Relaxed structures from a DFT study of Cd on Si's site at the 90° Shockley partial in Si (Fd-3m)

They can include metastable forms and reference structures, such as a clean host or a free molecule. Learned potentials proposed many of the starting structures, and made any amorphous part.

The defect in the dipole's cell (CdSi575, charge +2), relaxed in r2SCAN:
576
Lattice="18.8433 -18.9121 -0.0004 21.0148 18.9121 -0.0003 0 0 15.3992" pbc="T T T"
Si 16.449 -12.984 0.044
Si 23.078 -12.991 0.045
Si 18.666 -12.2 0.039
Si 25.254 -12.16 0.039
Si 11.934 -9.83 0.028
Si 7.476 -6.648 0.049
Si 9.707 -5.783 0.045
Si 30.759 3.437 0.037
Si 30.732 5.839 0.031
Si 32.96 6.689 0.041
Si 26.258 9.065 -0.001
Si 28.495 9.866 0.029
Si 15.163 12.164 0.028
Si 21.754 12.213 0.035
Si 17.338 12.997 0.035
Si 23.969 13 0.045
Si 21 -16.15 0.099
Si 16.547 -15.346 0.084
Si 9.697 -3.368 0.067
Si 31.782 -2.895 0.066
Si 5.066 -2.747 0.106
Si 35.345 2.765 0.094
Si 8.645 2.894 0.13
Si 4.338 3.566 0.102
Si 17.234 15.351 0.084
Si 23.867 15.362 0.089
Si 19.412 16.162 0.092
Si 31.385 -0.597 0.246
Si 37.925 -0.393 0.179
Si 2.473 0.403 0.188
Si 35.659 0.405 0.227
Si 4.731 -0.391 0.259
Si 9.088 0.617 0.534
Si 11.361 0.625 1.424
Cd 29.158 -0.548 1.679
Si 15.752 -0.397 1.69
Si 22.448 -0.388 1.75
Si 24.727 0.399 1.698
Si 26.437 -3.612 1.846
Si 13.152 -3.471 1.824
Si 19.909 -3.54 1.829
Si 15.453 -2.741 1.82
Si 22.148 -2.736 1.824
Si 18.016 0.392 1.753
Si 18.292 2.742 1.815
Si 24.991 2.75 1.82
Si 11.778 2.907 1.784
Si 20.528 3.548 1.827
Si 27.287 3.486 1.827
Si 13.994 3.589 1.802
Si 14.056 5.928 1.843
Si 15.289 -9.835 1.927
Si 21.937 -9.849 1.921
Si 28.515 -9.801 1.869
Si 17.522 -9.055 1.918
Si 24.135 -9.051 1.914
Si 30.727 -6.797 1.864
Si 17.559 -6.69 1.877
Si 24.15 -6.708 1.879
Si 26.354 -5.951 1.865
Si 13.086 -5.851 1.879
Si 19.792 -5.902 1.87
Si 28.657 -3.035 1.894
Si 20.636 5.909 1.866
Si 27.345 5.871 1.878
Si 16.261 6.698 1.863
Si 22.867 6.701 1.876
Si 9.684 6.793 1.863
Si 16.281 9.043 1.903
Si 22.901 9.067 1.915
Si 11.903 9.796 1.866
Si 18.477 9.852 1.913
Si 25.131 9.852 1.927
Si 17.683 -16.14 2.016
Si 19.886 -15.351 2.015
Si 13.08 -13.011 1.974
Si 19.776 -12.994 1.97
Si 15.31 -12.209 1.963
Si 21.978 -12.205 1.965
Si 10.815 -9.017 1.955
Si 10.828 -6.614 1.959
Si 32.902 -5.978 1.951
Si 6.319 -5.882 1.979
Si 32.831 -3.642 2.014
Si 6.245 -3.51 2.018
Si 34.968 -2.768 2.013
Si 8.468 -2.647 2.028
Si 31.923 2.677 2.008
Si 5.434 2.768 2.038
Si 34.16 3.525 2.006
Si 7.567 3.657 2.042
Si 7.503 5.989 1.97
Si 29.599 6.642 1.952
Si 29.611 9.045 1.955
Si 18.438 12.208 1.955
Si 25.108 12.224 1.964
Si 20.638 13.002 1.964
Si 20.527 15.36 2.009
Si 22.727 16.153 2.019
Si 1.397 -0.399 2.104
Si 34.53 -0.434 2.136
Si 39 0.41 2.095
Si 5.802 0.42 2.208
Si 32.183 0.312 2.277
Si 8.083 -0.311 2.394
Si 12.378 -0.306 3.417
Si 14.673 0.402 3.591
Si 27.848 0.385 3.611
Si 18.819 -2.752 3.75
Si 12.027 -2.646 3.741
Si 19.096 -0.401 3.681
Si 25.641 -0.394 3.681
Si 21.355 0.406 3.684
Si 15.002 2.745 3.719
Si 21.618 2.759 3.747
Si 17.224 3.534 3.743
Si 23.878 3.547 3.75
Si 10.775 3.753 3.735
Si 18.629 -9.845 3.848
Si 25.217 -9.834 3.844
Si 20.844 -9.056 3.841
Si 27.417 -9.068 3.802
Si 14.165 -9.046 3.848
Si 14.197 -6.664 3.808
Si 20.873 -6.696 3.803
Si 27.418 -6.747 3.79
Si 29.653 -6.132 3.815
Si 16.451 -5.902 3.796
Si 23.085 -5.898 3.797
Si 29.662 -3.839 3.804
Si 16.556 -3.538 3.75
Si 23.188 -3.54 3.762
Si 25.402 -2.752 3.751
Si 28.357 2.693 3.786
Si 17.328 5.892 3.783
Si 23.976 5.913 3.795
Si 10.778 6.059 3.776
Si 13 6.73 3.773
Si 19.541 6.696 3.794
Si 26.227 6.682 3.808
Si 13.001 9.051 3.795
Si 19.572 9.057 3.833
Si 26.257 9.064 3.847
Si 15.197 9.832 3.829
Si 21.787 9.851 3.844
Si 20.998 -16.152 3.948
Si 16.54 -15.352 3.931
Si 16.443 -12.99 3.893
Si 23.075 -12.995 3.897
Si 18.661 -12.206 3.889
Si 25.251 -12.168 3.891
Si 11.926 -9.843 3.879
Si 7.476 -6.649 3.899
Si 9.706 -5.783 3.895
Si 9.697 -3.369 3.917
Si 35.337 2.759 3.938
Si 30.703 3.386 3.914
Si 30.709 5.805 3.891
Si 32.941 6.669 3.895
Si 28.494 9.865 3.879
Si 15.16 12.169 3.872
Si 21.753 12.213 3.884
Si 17.335 13 3.882
Si 23.969 13 3.893
Si 17.228 15.355 3.934
Si 23.867 15.362 3.936
Si 19.408 16.161 3.936
Si 31.761 -2.898 3.967
Si 5.067 -2.747 3.955
Si 37.897 -0.397 4.004
Si 2.472 0.402 4.035
Si 35.616 0.395 4.048
Si 8.647 2.893 3.98
Si 4.337 3.563 3.952
Si 4.731 -0.392 4.108
Si 31.256 -0.624 4.332
Si 9.092 0.616 4.384
Si 29.011 -0.628 5.307
Si 11.365 0.624 5.274
Si 15.751 -0.397 5.54
Si 22.369 -0.387 5.637
Si 18.015 0.392 5.603
Si 24.602 0.417 5.612
Si 11.779 2.906 5.634
Si 28.518 -9.81 5.724
Si 30.749 -6.833 5.742
Si 17.553 -6.693 5.728
Si 24.154 -6.702 5.725
Si 13.085 -5.852 5.728
Si 19.783 -5.905 5.723
Si 26.36 -5.939 5.707
Si 26.418 -3.601 5.673
Si 13.152 -3.471 5.674
Si 19.892 -3.545 5.685
Si 28.631 -2.919 5.659
Si 15.453 -2.742 5.67
Si 22.123 -2.74 5.683
Si 18.292 2.741 5.664
Si 24.958 2.762 5.685
Si 20.527 3.547 5.676
Si 27.248 3.523 5.706
Si 13.995 3.589 5.653
Si 14.056 5.928 5.694
Si 20.635 5.908 5.715
Si 27.329 5.896 5.743
Si 16.262 6.698 5.712
Si 22.866 6.7 5.724
Si 9.685 6.786 5.715
Si 16.282 9.044 5.749
Si 11.911 9.769 5.733
Si 13.084 -13.013 5.823
Si 19.776 -12.995 5.819
Si 15.311 -12.208 5.812
Si 21.976 -12.204 5.815
Si 15.288 -9.836 5.777
Si 21.938 -9.849 5.771
Si 17.519 -9.056 5.768
Si 10.813 -9.018 5.805
Si 24.135 -9.047 5.764
Si 10.827 -6.614 5.808
Si 32.916 -5.991 5.809
Si 6.319 -5.882 5.828
Si 7.504 5.985 5.822
Si 29.592 6.642 5.806
Si 29.609 9.045 5.805
Si 22.9 9.065 5.764
Si 18.478 9.85 5.762
Si 25.13 9.852 5.776
Si 18.438 12.207 5.802
Si 25.107 12.224 5.813
Si 20.637 13.003 5.812
Si 17.68 -16.142 5.862
Si 19.882 -15.353 5.864
Si 32.856 -3.656 5.872
Si 6.245 -3.51 5.867
Si 34.983 -2.762 5.872
Si 8.468 -2.647 5.877
Si 1.387 -0.4 5.944
Si 38.984 0.406 5.927
Si 31.947 2.664 5.86
Si 5.434 2.766 5.887
Si 34.169 3.527 5.854
Si 7.566 3.654 5.893
Si 20.527 15.361 5.855
Si 22.727 16.153 5.866
Si 34.592 -0.416 6.02
Si 5.803 0.419 6.056
Si 8.084 -0.312 6.242
Si 32.309 0.319 6.173
Si 12.381 -0.306 7.269
Si 28.032 0.311 7.295
Si 14.679 0.401 7.445
Si 19.069 -0.401 7.548
Si 25.741 -0.398 7.467
Si 27.419 -9.059 7.648
Si 27.421 -6.739 7.632
Si 29.641 -6.066 7.634
Si 16.448 -5.903 7.648
Si 23.092 -5.891 7.645
Si 29.648 -3.76 7.601
Si 16.55 -3.54 7.604
Si 23.197 -3.533 7.607
Si 18.809 -2.753 7.607
Si 25.417 -2.744 7.588
Si 12.029 -2.646 7.592
Si 21.312 0.412 7.565
Si 15.004 2.745 7.571
Si 28.392 2.659 7.592
Si 21.604 2.763 7.606
Si 17.227 3.533 7.594
Si 23.861 3.558 7.614
Si 10.774 3.75 7.586
Si 17.329 5.89 7.633
Si 10.78 6.054 7.628
Si 13.003 6.719 7.631
Si 19.542 6.694 7.645
Si 16.449 -12.985 7.742
Si 23.076 -12.995 7.745
Si 18.665 -12.202 7.738
Si 25.252 -12.165 7.74
Si 11.927 -9.843 7.728
Si 18.632 -9.841 7.698
Si 25.221 -9.83 7.692
Si 20.847 -9.051 7.69
Si 14.166 -9.045 7.698
Si 14.195 -6.665 7.658
Si 20.879 -6.692 7.651
Si 7.475 -6.646 7.749
Si 9.707 -5.782 7.745
Si 30.715 5.805 7.738
Si 23.968 5.921 7.651
Si 26.217 6.698 7.668
Si 32.945 6.671 7.743
Si 13.008 9.037 7.656
Si 19.573 9.055 7.683
Si 26.253 9.076 7.702
Si 15.202 9.824 7.681
Si 21.787 9.849 7.694
Si 28.493 9.868 7.729
Si 15.173 12.159 7.724
Si 21.753 12.212 7.732
Si 17.344 12.997 7.735
Si 23.968 13.001 7.742
Si 20.999 -16.152 7.796
Si 16.549 -15.346 7.781
Si 9.697 -3.368 7.767
Si 31.776 -2.894 7.806
Si 5.066 -2.747 7.803
Si 35.352 2.762 7.788
Si 8.646 2.892 7.83
Si 30.721 3.389 7.752
Si 4.335 3.564 7.8
Si 17.244 15.351 7.784
Si 23.867 15.362 7.785
Si 19.419 16.161 7.789
Si 37.935 -0.393 7.868
Si 2.47 0.401 7.876
Si 35.679 0.405 7.914
Si 4.729 -0.392 7.952
Si 31.325 -0.614 8.176
Si 9.089 0.615 8.234
Si 29.071 -0.623 9.118
Si 11.361 0.623 9.124
Si 15.751 -0.398 9.401
Si 24.677 0.408 9.418
Si 26.435 -3.589 9.513
Si 13.151 -3.471 9.526
Si 19.901 -3.541 9.533
Si 28.65 -2.902 9.501
Si 15.453 -2.742 9.525
Si 22.136 -2.736 9.528
Si 22.418 -0.386 9.468
Si 18.014 0.393 9.475
Si 18.289 2.743 9.521
Si 24.977 2.755 9.524
Si 11.778 2.904 9.485
Si 20.524 3.548 9.537
Si 27.274 3.496 9.523
Si 13.995 3.585 9.506
Si 14.058 5.922 9.549
Si 15.292 -9.832 9.626
Si 21.943 -9.844 9.619
Si 28.519 -9.805 9.569
Si 17.523 -9.053 9.618
Si 24.139 -9.041 9.611
Si 30.738 -6.795 9.567
Si 17.558 -6.689 9.577
Si 24.162 -6.695 9.572
Si 13.085 -5.851 9.579
Si 19.79 -5.901 9.572
Si 26.368 -5.928 9.551
Si 20.633 5.909 9.571
Si 27.338 5.877 9.577
Si 29.595 6.643 9.65
Si 16.263 6.694 9.563
Si 22.864 6.702 9.583
Si 9.684 6.791 9.563
Si 16.286 9.038 9.6
Si 22.899 9.068 9.618
Si 11.903 9.8 9.571
Si 18.481 9.848 9.613
Si 25.127 9.858 9.629
Si 17.691 -16.138 9.712
Si 19.89 -15.348 9.713
Si 13.09 -13.007 9.671
Si 19.781 -12.991 9.668
Si 15.316 -12.203 9.661
Si 21.98 -12.2 9.664
Si 10.814 -9.017 9.654
Si 10.827 -6.614 9.658
Si 32.92 -5.994 9.651
Si 6.317 -5.88 9.678
Si 32.867 -3.664 9.707
Si 6.243 -3.508 9.717
Si 34.992 -2.761 9.715
Si 8.466 -2.647 9.727
Si 31.96 2.669 9.703
Si 5.432 2.766 9.737
Si 34.181 3.533 9.701
Si 7.564 3.655 9.742
Si 7.504 5.987 9.671
Si 29.61 9.046 9.653
Si 18.445 12.204 9.653
Si 25.105 12.229 9.665
Si 20.641 13.001 9.663
Si 20.534 15.358 9.707
Si 22.732 16.153 9.718
Si 1.409 -0.399 9.797
Si 39.02 0.414 9.781
Si 34.629 -0.412 9.863
Si 5.796 0.419 9.905
Si 32.355 0.328 10.015
Si 8.079 -0.312 10.092
Si 12.374 -0.307 11.12
Si 28.062 0.332 11.082
Si 25.78 -0.394 11.305
Si 14.669 0.4 11.298
Si 25.432 -2.737 11.43
Si 12.025 -2.646 11.442
Si 19.112 -0.401 11.403
Si 21.381 0.404 11.419
Si 15.001 2.742 11.423
Si 28.407 2.672 11.432
Si 17.222 3.535 11.447
Si 10.772 3.753 11.435
Si 18.637 -9.836 11.547
Si 25.223 -9.826 11.54
Si 27.421 -9.054 11.495
Si 14.17 -9.041 11.547
Si 20.852 -9.047 11.539
Si 14.2 -6.661 11.508
Si 20.886 -6.687 11.5
Si 27.425 -6.733 11.477
Si 29.644 -6.055 11.48
Si 16.455 -5.899 11.498
Si 23.1 -5.885 11.492
Si 29.658 -3.747 11.451
Si 16.56 -3.536 11.455
Si 23.21 -3.526 11.453
Si 18.824 -2.751 11.459
Si 21.622 2.759 11.456
Si 23.882 3.542 11.462
Si 17.327 5.893 11.486
Si 23.977 5.911 11.501
Si 10.778 6.058 11.476
Si 12.998 6.732 11.475
Si 19.54 6.697 11.498
Si 26.225 6.689 11.505
Si 13.002 9.054 11.496
Si 19.573 9.057 11.535
Si 26.256 9.07 11.547
Si 15.202 9.822 11.528
Si 21.786 9.852 11.547
Si 20.999 -16.15 11.648
Si 16.559 -15.341 11.63
Si 16.455 -12.98 11.591
Si 23.078 -12.992 11.595
Si 18.671 -12.198 11.587
Si 25.253 -12.161 11.588
Si 11.931 -9.837 11.577
Si 7.474 -6.646 11.598
Si 9.706 -5.782 11.594
Si 9.695 -3.368 11.617
Si 31.796 -2.904 11.641
Si 35.363 2.769 11.634
Si 30.733 3.402 11.589
Si 30.72 5.816 11.582
Si 32.952 6.678 11.59
Si 28.494 9.869 11.576
Si 15.174 12.154 11.568
Si 21.754 12.214 11.586
Si 17.345 12.994 11.582
Si 23.968 13.002 11.596
Si 17.245 15.348 11.629
Si 23.868 15.363 11.639
Si 19.421 16.16 11.638
Si 5.066 -2.746 11.656
Si 37.961 -0.392 11.711
Si 2.472 0.403 11.736
Si 35.718 0.414 11.748
Si 8.645 2.894 11.679
Si 4.336 3.566 11.651
Si 4.73 -0.392 11.808
Si 31.374 -0.617 11.988
Si 9.085 0.616 12.083
Si 29.125 -0.615 12.888
Si 11.358 0.624 12.974
Si 15.752 -0.398 13.243
Si 22.488 -0.389 13.34
Si 18.016 0.393 13.309
Si 24.789 0.395 13.303
Si 11.776 2.906 13.334
Si 28.516 -9.8 13.418
Si 30.734 -6.793 13.415
Si 17.564 -6.684 13.427
Si 24.166 -6.691 13.421
Si 19.798 -5.897 13.422
Si 26.373 -5.925 13.397
Si 13.086 -5.85 13.428
Si 26.446 -3.584 13.357
Si 13.152 -3.47 13.374
Si 19.918 -3.537 13.386
Si 28.656 -2.881 13.351
Si 15.453 -2.742 13.372
Si 22.16 -2.734 13.384
Si 18.293 2.742 13.367
Si 24.998 2.753 13.384
Si 20.529 3.548 13.381
Si 27.283 3.508 13.364
Si 13.992 3.59 13.353
Si 14.055 5.929 13.394
Si 20.636 5.909 13.418
Si 27.344 5.889 13.425
Si 16.26 6.699 13.415
Si 22.867 6.7 13.428
Si 9.684 6.794 13.413
Si 11.901 9.8 13.42
Si 13.098 -12.994 13.52
Si 19.78 -12.991 13.519
Si 15.323 -12.196 13.51
Si 21.98 -12.199 13.513
Si 15.297 -9.826 13.476
Si 21.944 -9.842 13.469
Si 10.817 -9.014 13.503
Si 17.528 -9.048 13.467
Si 24.141 -9.037 13.46
Si 10.829 -6.612 13.507
Si 32.921 -6.005 13.496
Si 6.319 -5.882 13.529
Si 31.977 2.703 13.539
Si 34.196 3.549 13.547
Si 7.504 5.99 13.52
Si 29.601 6.651 13.496
Si 16.282 9.044 13.453
Si 22.901 9.066 13.466
Si 29.611 9.052 13.501
Si 18.478 9.851 13.464
Si 25.131 9.852 13.478
Si 18.44 12.207 13.505
Si 25.107 12.224 13.515
Si 20.638 13.003 13.516
Si 17.686 -16.139 13.566
Si 19.887 -15.348 13.566
Si 32.866 -3.679 13.55
Si 6.244 -3.51 13.568
Si 34.99 -2.769 13.56
Si 8.466 -2.647 13.578
Si 39.003 0.411 13.647
Si 5.434 2.768 13.587
Si 7.566 3.658 13.591
Si 20.529 15.362 13.56
Si 22.729 16.154 13.571
Si 1.399 -0.398 13.656
Si 34.675 -0.415 13.684
Si 5.8 0.42 13.757
Si 32.43 0.373 13.791
Si 8.081 -0.312 13.943
Si 28.298 0.408 14.858
Si 12.376 -0.306 14.967
Si 14.672 0.402 15.142
Si 19.099 -0.4 15.236
Si 25.943 -0.416 15.209
Si 21.36 0.406 15.241
Si 27.421 -9.048 15.346
Si 27.419 -6.722 15.332
Si 29.639 -6.045 15.328
Si 16.455 -5.899 15.346
Si 23.108 -5.885 15.345
Si 29.636 -3.727 15.317
Si 16.559 -3.536 15.302
Si 23.235 -3.523 15.311
Si 18.821 -2.751 15.302
Si 25.476 -2.748 15.296
Si 12.027 -2.646 15.291
Si 15.002 2.746 15.269
Si 28.453 2.734 15.277
Si 21.621 2.76 15.3
Si 17.224 3.535 15.293
Si 23.881 3.548 15.306
Si 10.772 3.753 15.285
Si 17.328 5.893 15.334
Si 23.977 5.914 15.347
Si 10.777 6.059 15.325
Si 12.999 6.73 15.323
Si 19.541 6.697 15.345
Si 13.001 9.051 15.343
Si 18.636 -9.837 15.397
Si 25.222 -9.823 15.39
Si 14.172 -9.037 15.397
Si 20.852 -9.047 15.389
Si 14.201 -6.658 15.357
Si 20.89 -6.685 15.351
Si 26.228 6.683 15.358
Si 19.573 9.058 15.384
Si 15.198 9.829 15.382
Si 21.787 9.851 15.395
